Q: What does HSE give for a (100)-oriented slab of K2NaNbSe4 (thickness ≈ 12 Å, indices referred to the ordered cell, S substituted for the outermost Se)?
A: The valence band maximum below the vacuum level is 6.07 eV.

Q: What does vdW-DF-cx give for the neutral v_{Cd} defect (next to 1 S and 3 Se) in MgCdSSe in Pm (supercell of 32 atoms)?
A: The computed maximum gap around the Fermi energy is 1.312 eV and the computed electronic gap between occupied and empty levels is 1.312 eV.

Task: estimate the r2SCAN+SOC result for Pd6Ge2Sb(10-10) surface in P-62m (12.3-Å-thick slab).
Answer: electronic DOS in a window of about ±0.2 eV centered on the Fermi energy 0.237 states/eV per atom

Task: estimate the MGGAC result for the neutral v_{Au} defect in Au2Cu2Sn in P4/mbm (supercell of 30 atoms).
Answer: electronic DOS in a window of about ±0.4 eV centered on the Fermi energy 0.270 states/eV per atom

Task: estimate the PBEsol+DMFT result for the Mn_{V} defect (site 1 of 4) in HfNbV2C4 in R3m (Mn doping level: 25%).
Answer: largest lasting magnetic moment of any d shell in the paramagnetic regime 1.893 Bohr magnetons and largest instantaneous d-electron local moment 2.520 Bohr magnetons

Q: What does TASK give for Al4SnSiTe2 in I-4?
A: The reciprocal of the direction-averaged inverse hole effective mass is 0.283 mₑ.

Q: What does GGA-PBEsol give for Cs2MoOF5 in I4mm?
A: The E_form is -2.69 eV atom⁻¹.

Q: What does HSE give for Sr5InAl8 in R-3m?
A: The electronic DOS in a window of about ±0.4 eV centered on the Fermi energy is 0.379 states/eV per atom.

Q: What does SevenNet-0 (machine-learned potential) give for Ti3CoS6 in R-3?
A: The volume is 16.6 A^3/atom.

Task: estimate the GGA-PBEsol result for La2Ir3PdAl4 in P-4m2.
Answer: electronic DOS in a window of about ±0.4 eV centered on the Fermi energy 0.640 states/eV per atom

Q: What does r2SCAN+rVV10 give for Sr2Sc2Ag2TeSe5 in Cm (remark: doubtful: it includes the strain energy of another functional's geometry)?
A: The E_form is -1.55 eV atom⁻¹.

Task: estimate the r2SCAN+rVV10 result for Ca3Pd4Al4 in I-42m.
Answer: electronic DOS in a window of about ±0.4 eV centered on the Fermi energy 0.455 states/eV per atom